## PbCdAs2 [Ama2, #40]
DFT (r2SCAN) results
formation energy: -0.05 eV per atom

## Cd3Pb2S3Se2 [R3m, #160]
TPSS results
remark: doubtful: it includes the strain energy of another functional's geometry
formation energy: -0.49 eV per atom

## ordered Mg0.25Cd0.5Hg0.25Te [P3m1, #156]
DFT (r2SCAN) results
formation energy: -0.59 eV per atom

## InAlNSb [Pmc21]
DFT (PBEsol) results
formation energy: -0.19 eV per atom

## InBiF6 [R-3, #148]
DFT (r2SCAN) results
formation energy: -2.66 eV per atom

## CdPtSr2 [R3m, #160]
optB86b-vdW results
remark: doubtful: it includes the strain energy of another functional's geometry
formation energy: -0.48 eV per atom

## Pt12Ni2Ru [I4/m]
DFT (PBEsol) results
formation energy: -0.01 eV per atom

## GaGeBi2 [Fm-3m, #225]
LAK results
formation energy: 0.50 eV per atom

## ordered NaNbSe1.5S0.5 [P3m1, #156]
MACE-MPA-0 (machine-learned potential) results
formation energy: -1.07 eV per atom

## ZnYSbO [P4/nmm, #129]
LAK results
remark: doubtful: it includes the strain energy of another functional's geometry
formation energy: -1.83 eV per atom

## AgCu7 [Fm-3m, #225]
BEEF-vdW results
formation energy: 0.06 eV per atom

## Cd2PbTe3 [C2/c, #15]
r2SCAN-L results
remark: doubtful: it includes the strain energy of another functional's geometry
formation energy: -0.42 eV per atom

## CaMgCu2Al2 [P-3m1]
SevenNet-0 (machine-learned potential) results
formation energy: -0.26 eV per atom

## SnCd2Sr3Ge [C2/m, #12]
PET-OMat-S (machine-learned potential) results
formation energy: -0.47 eV per atom

## Ga2AuRh2MnTi2 [P-4m2, #115]
DFT (PBEsol) results
formation energy: -0.61 eV per atom

## HfSi6C3Ge4 [R3m, #160]
PET-MAD-S 1.6 (machine-learned potential) results
formation energy: 0.19 eV per atom

## BiCu3Te4 [C2/m, #12]
DFT (PBEsol) results
formation energy: 0.01 eV per atom

## CrZn2S4 [P1, #1]
rev-vdW-DF2 results
remark: not the ground state
formation energy: -0.54 eV per atom

## ordered Hg0.25Zn0.75S0.75Te0.25 [R3m, #160]
hybrid DFT (HSE06) results
remark: doubtful: it includes the strain energy of another functional's geometry
formation energy: -0.63 eV per atom

## Mo3C [Pnma, #62]
PET-OMat-S (machine-learned potential) results
formation energy: 0.01 eV per atom

## TaAg2 [P6422]
PET-MAD-S 1.6 (machine-learned potential) results
formation energy: 0.57 eV per atom

## NiSr2O2Cl2 [I4/mmm, #139], ferromagnetic configuration
DFT (r2SCAN) results
remark: doubtful: it includes the strain energy of another functional's geometry
formation energy: -2.39 eV per atom

## ordered Ba0.5Ca0.5O [P4/mmm, #123]
DFT-LDA results
formation energy: -2.95 eV per atom

## PdNiY2Si [Imm2, #44]
DFT (PBEsol) results
formation energy: -0.81 eV per atom